Calculated properties

| Crystal | Symmetry | Theory | Bulk modulus B_0 [GPa] |
|---|---|---|---|
| HgCd2Be2S5 | R3m | DFT-PBEsol | 67 |
| Ga5MgO8 | F-43m | DFT-PBEsol | 174 |
| HgZn4Te5 | Imm2 | PET-OMAD-S (machine-learned potential) | 47 |
| Cd2KCsAs2 | P4mm | PET-OMAD-S (machine-learned potential) | 21 |
| Pb3SnS8 | R-3 | DFT-PBEsol | 45 |
| Na2CaSnCl6 | R3 | DFT-PBEsol | 25 |
| ZnHgBe2S4 | P3m1 | PET-OMat-S+D3(BJ) (machine-learned potential) | 77 |
| SnInTe3 | P-31m | HSE06+D3(BJ) | 33 |
| CaAuZn2Sn | I4mm | DFT-PBEsol | 67 |
| InLaAgSr | P4mm | DFT-PBEsol | 41 |
| AlB2AsPSb | Cm | HISS | 112 |
| K2Sb2STe2Se | P1 | PET-OMAD-S (machine-learned potential) | 13 |
| VTi3CN | Imm2 | MACE-MPA-0 (machine-learned potential) | 176 |
| BaCuSn | P-6m2 | SevenNet-0 (machine-learned potential) | 39 |
| PbHfO4 | Pmmm | DFT-PBEsol | 180 |
| Hf3TeSe2H3I3 | Cm | rVV10 | 39 |